Simulation summary

* CH₂CHCH* → CH₂CHC* + H* on Pt(111): rev-vdW-DF2 (remark: not checked against measurements) reaction energy at infinite separation of the adsorbed species -0.11 eV
* chlorinated monoclinic HfO2(-111), with 9.2 Cl per nm², ligand transfer Cl* + Ga(CH3)3 → CH3* + GaCl(CH3)2, which hands CH3 to a top Hf atom (originally bonded to 4 O and 3 Cl), 1.31 nm² cell: r²SCAN+rVV10 (remark: not checked against measurements; a far lower form of the product probably exists; includes the strain of a crowded layer) reaction energy from the separated reactants to the separated products 0.53 eV, reaction energy from the separated reactants to the adsorbed products, before desorption -0.15 eV, E_des(product) 0.68 eV
* decomposition of Mo(N(CH₃)₂)3* to Mo(N(CH₃)₂)2* and N(CH₃)₂* on the silicon-terminated (110) surface of Mo₅Si₃: r²SCAN+rVV10//rev-vdW-DF2 (remark: this method puts whole depositions too far uphill) reaction energy at infinite separation of the adsorbed species -1.22 eV
* clean (111) surface of Al, reaction Cl* + SiH3* → SiH3Cl (ligand's removal by a reducing agent's fragment; following SiH3Cl → SiH3* + Cl*; the grafted Si is bonded to one Al of the surface), A = 1.10 nm² per surface cell: r²SCAN+rVV10 (remark: not checked against measurements) ΔE to the non-interacting products (reaction energy) 0.66 eV
* a-Y₂O₃, reaction Y-O + HBr → Y-Br + H-O of one molecule with one Y-O bond, one Y–O bond (2.2 Å, chosen for a low saddle-point energy), Y under attack 6-fold coordinated by O, leaving O 4-fold by Y at 92°, 113° and 136° to the bond: r²SCAN+rVV10 (remark: this method missed its lab check on reaction energies; a learned potential made the glass; other bonds change too; the search is unsure in glasses with a metal; the molecule falls apart with no barrier; includes a lasting rearrangement of the glass) overall reaction energy from the free gas molecule and guest-free glass to the product (negative if downhill) -1.37 eV
* otherwise clean GaN(10-10), reaction CH3* + H* → CH4(g) (recombinative desorption) at two top atoms that face each other across a trough (Ga-CH3 and N-H), 1.32 nm² cell: r²SCAN+rVV10 (remark: not checked against measurements) ΔE to the non-interacting products (reaction energy) 1.11 eV, surface reaction energy excluding product desorption 0.84 eV, energy required to desorb the gaseous product 0.27 eV
* a-Zr₂Al₂O₇, reaction Zr-O + HCl → Zr-Cl + H-O of one molecule with one Zr-O bond, one representative bond of length 2.17 Å between the attacked Zr (bound to 8 O) and the departing O (bound to 1 Al and 2 Zr, at 97° and 112° to the bond): r²SCAN on r²SCAN+rVV10 geometries (remark: the same calculation in r2SCAN+rVV10 missed its lab check on reaction energies; a learned potential made the glass; other bonds change too; the search is unsure in glasses with a metal; the molecule splits at another bond first; the attacked bond doesn't fully break) overall reaction energy from the free gas molecule and guest-free glass to the product (negative if downhill) 2.58 eV
* the reaction cyclo[CCCH2CH2CH(O)CCHCH]* → CHCHCCH(O)CH2CH2CC* on Ir(100): optB88-vdW//rev-vdW-DF2 (remark: not checked against measurements) reaction energy at infinite separation of the adsorbed species -0.91 eV
* the reaction Cu(cod)* → Cu(cyclo[CH2CH2CHCHCH2CHCHCH])* + H* on Al/Cu-terminated θ-CuAl2(101), cod: 1,5-cyclooctadiene: r²SCAN+rVV10//rev-vdW-DF2 (remark: this method puts whole depositions too far uphill) reaction energy at infinite separation of the adsorbed species -0.12 eV
* amorphous Ta₂O₅ with an areal OH density of 4.7 groups/nm², reaction O-H* + O-Ti(NMe2)3* → (O)2Ti(NMe2)2* + HNMe2 (later ligand exchange; following O-H* + Ti(NMe2)4 → O-Ti(NMe2)3* + HNMe2; the grafted Ti is bonded to two O and one OH of the surface), A = 1.27 nm² per surface cell: rev-vdW-DF2//r²SCAN+rVV10 (remark: not checked against measurements; one patch of a glass that a learned potential made) ΔE to the non-interacting products (reaction energy) -0.32 eV, surface reaction energy excluding product desorption -0.63 eV, energy required to desorb the gaseous product 0.31 eV
* a-Si₄O₅N₂, reaction Si-N + H2 → Si-H + H-N of one molecule with one Si-N bond, cleavage of one typical 1.73 Å bond between the attacked Si (bonded to 2 O, 2 N) and N (bonded to 3 Si, at 131° and 131° to the cleaved bond): PBE0-D3(BJ) on r²SCAN+rVV10 geometries (remark: the same calculation in r2SCAN+rVV10 missed its lab check on reaction energies; a learned potential made the glass; the attacked bond doesn't fully break) overall reaction energy from the free gas molecule and guest-free glass to the product (negative if downhill) 1.37 eV
* the reaction Al(C2H5)(Cp)* → Al(C2H5)* + (Cp)* on Al-terminated D023-ZrAl3(110): optB88-vdW//rev-vdW-DF2 (remark: this method puts whole depositions too far uphill) reaction energy at infinite separation of the adsorbed species -0.25 eV
* β-Si₃N₄(0001) terminated with 6.0 NH₂ and 6.0 NH groups per nm², reaction Ta-N-H* + Ti(NMe2)4 → Ta-N-Ti(NMe2)3* + HNMe2 (next cycle's ligand exchange; following N-H* + TaCl5 → N-TaCl4* + HCl and then N-TaCl4* + NH3 → N-TaCl3(NH2)* + HCl and then N-TaCl3(NH2)* + NH3 → N-TaCl2(NH2)2* + HCl and then N-TaCl2(NH2)2* + NH3 → N-TaCl(NH2)3* + HCl and then N-TaCl(NH2)3* + NH3 → N-Ta(NH2)4* + HCl; the grafted Ta is bonded to one NH of the surface), in-plane supercell area of 1.50 nm²: RPBE//r²SCAN+rVV10 (remark: not checked against measurements; other bonds change too) reaction energy from separated reactants to separated products 0.81 eV, reaction energy from isolated reactants to adsorbed products (before desorption) 1.23 eV, ΔE_des (gaseous product) -0.42 eV
* hydroxylated α-cristobalite SiO₂(101) (4.9 OH/nm², single silanols), etch step (*O)3SiF + HCl(g) + NH3(g) → (*O)2SiClF + *OH + NH3(g) (HCl breaking the Si-O back bond, with NH3 as the proton's relay), simulation cell of 1.63 nm²: HSE06-D3(BJ)//r²SCAN+rVV10 (remark: not checked against measurements; the product is barely a minimum) reaction energy from separated reactants to adsorbed products 0.15 eV
* clean (0001) surface of Re, reaction WF6 → WF5* + F* (dissociative adsorption), A = 1.05 nm² per surface cell: RPBE//r²SCAN+rVV10 (remark: not checked against measurements) energy of reaction, from isolated reactants to product 0.38 eV, reaction energy at the most stable site found, from separated reactants to product 0.38 eV
* the reaction C2* → 2 C* on Rh(100): RPBE//rev-vdW-DF2 (remark: not checked against measurements) reaction energy at infinite separation of the adsorbed species -1.75 eV
* Ge(111) terminated with one H per outermost Ge atom, etch step (*Ge)2GeBr2 + Br2(g) → (*Ge)GeBr3 + *GeBr (Br2 breaking the Ge-Ge back bond; once the site has reacted with 1 HBr), surface area of 1.25 nm² per cell: RPBE//r²SCAN+rVV10 (remark: not checked against measurements) reaction energy from the separated reactants to the product, at the best site found -0.31 eV
* WF₆* + AlH₂* → WF₅* + AlH₂F* on W(110): optB88-vdW//rev-vdW-DF2 (remark: this method puts whole depositions too far uphill; an adsorbed state has a lower form, perhaps behind a barrier) reaction energy at infinite separation of the adsorbed species -2.83 eV
* the reaction Al(hfac)I* → Al(hfac)* + I* on Al/Cu-terminated η2-CuAl(001) (axes b < c < a), hfac: hexafluoroacetylacetonate: optB88-vdW//rev-vdW-DF2 (remark: this method puts whole depositions too far uphill) reaction energy at infinite separation of the adsorbed species 0.33 eV
* cyclo[CH(SiI₃)CHCHCHCH]* → cyclo[CH(SiI₂)CHCHCHCH]* + I* on Co/Si-terminated CoSi₂(110): optB88-vdW//rev-vdW-DF2 (remark: not checked against measurements) reaction energy at infinite separation of the adsorbed species -1.39 eV
* N₂O* dissociation to NO* + N* on CH₂CHCHCH₂/Mo(110) with 1.8 CH₂CHCHCH₂ species/nm², in-plane cell area 1.12 nm²: r²SCAN+rVV10//rev-vdW-DF2 (remark: not checked against measurements; the layer rearranges into a higher form than its reference, and a lower one may exist; an adsorbed state may be short-lived; it may split as it lands; the layer rearranges into a lower form than its reference; the layer has a lower arrangement that the search missed) reaction energy at infinite separation of the adsorbed species -2.54 eV
* Si(110) with a single hydrogen atom chemisorbed on each first-layer silicon atom, etch step (*Si)(*SiH)2SiH + F2(g) → (*Si)(*SiH)2SiF + HF(g) (F2 replacing H), simulation cell of 1.25 nm²: HSE06-D3(BJ)//r²SCAN+rVV10 with a CCSD(T) cluster correction (remark: not checked against measurements; the molecule's second half may instead land elsewhere or escape) reaction energy from separated reactants to adsorbed products -6.83 eV, E_des of the gaseous product 0.09 eV
* phosphosilicate glass (PSG) with P:Si = 1:8 (Si₃₂P₄O₇₄ model), reaction P=O + H2 → P(H)-OH of one molecule with one P=O bond, min. found across such bonds: r²SCAN+rVV10 (remark: this method missed its lab check on reaction energies; the glass is a bond-switching model) overall reaction energy from the free gas molecule and guest-free glass to the product (negative if downhill) 0.54 eV
* elementary step N(CH₃)₂* → CH₃NCH₂* + H* on the Si-terminated (101̄2) surface of TaSi₂ at a preadsorbed Si coverage of 11.8 nm⁻², in-plane cell area 1.53 nm²: RPBE//rev-vdW-DF2 (remark: not checked against measurements) reaction energy at infinite separation of the adsorbed species -0.10 eV
* reaction TiCpCl3* + SiCl3* → TiCpCl2* + SiCl4* on Si/Ti-terminated Ti5Si3(0001): optB88-vdW//rev-vdW-DF2 (remark: this method puts whole depositions too far uphill; the program warned about an electronic state; an adsorbate's ring lies on the surface, and has nearly left its metal) reaction energy at infinite separation of the adsorbed species -0.01 eV
* the reaction AlH2F* → AlH2* + F* on Al-terminated NiAl(100): rev-vdW-DF2 (remark: this method puts whole depositions too far uphill) reaction energy at infinite separation of the adsorbed species -0.10 eV
* 5-fold site of α-AlF₃(011̄2), ligand transfer F* + AlCl(CH3)2 → Cl* + AlF(CH3)2, which hands Cl to a top Al atom (originally bonded to 5 F; already with 1 Cl in place of as many F), surface area of 1.92 nm² per cell: ωB97M-V//r²SCAN+rVV10 (remark: not checked against measurements; other bonds change too; the ligand ends on another atom) reaction energy from the separated reactants to the separated products 0.23 eV
* elementary step *Si₂Cl₆ → *SiCl₂SiCl₃ + *Cl on tetragonal-phase MoSi₂(110) with mixed Mo/Si termination: RPBE//rev-vdW-DF2 (remark: not checked against measurements) reaction energy at infinite separation of the adsorbed species -1.05 eV
* reaction HfCp2(NH)Cl2* → HfCp2(NH)Cl* + Cl* on Hf/N-terminated HfN(100): rev-vdW-DF2 (remark: this method puts whole depositions too far uphill) reaction energy at infinite separation of the adsorbed species -0.73 eV
* the reaction NiI2* → NiI* + I* on Ni/Si-terminated NiSi(010) (axes b < a < c): RPBE//rev-vdW-DF2 (remark: this method puts whole depositions too far uphill) reaction energy at infinite separation of the adsorbed species -0.22 eV
* surface reaction cyclo[C(CH₃)(SiI₃)CHCHCHCH]* -> cyclo[C(CH₃)(SiI₂)CHCHCHCH]* + I* on Si-terminated ZrSi₂(021) (cell setting with c < a < b): r²SCAN+rVV10//rev-vdW-DF2 (remark: not checked against measurements) reaction energy at infinite separation of the adsorbed species -1.45 eV
* a-SnO₂, reaction Sn-O + HBr → Sn-Br + H-O of one molecule with one Sn-O bond, representative scissile bond of 2.05 Å, attacked Sn center 6-fold coordinated by O, departing O 3-fold by Sn, angled 102° and 130° from that bond: r²SCAN on r²SCAN+rVV10 geometries (remark: the same calculation in r2SCAN+rVV10 missed its lab check on reaction energies; a learned potential made the glass; other bonds change too; the search is unsure in glasses with a metal; includes a lasting rearrangement of the glass) overall reaction energy from the free gas molecule and guest-free glass to the product (negative if downhill) 3.05 eV